First-principles data

[HISS] V_O–2F complex near the a-Al2O3/β-Ga2O3(-201) interface, interface 1, 1.1 Å deep in β-Ga2O3 (remark: one site in one model; shallow levels aren't counted; includes a wider rearrangement of the stack): stable charge state at EF = VBM of β-Ga2O3 = 2 e, ground-state charge q at the n-type limit (EF = CBM) of β-Ga2O3 = 0.00 e
[TASK] oxygen vacancy (V_O) in the vicinity of the β-Ga2O3(-201)/amorphous SiO2 interface, site 6.1 Å inside β-Ga2O3, measured from interface 2, coordinated by 4 Ga (remark: one site in one model; shallow levels aren't counted): stable charge state at EF = VBM of β-Ga2O3 = 2 e, ground-state charge q at the n-type limit (EF = CBM) of β-Ga2O3 = 0.00 e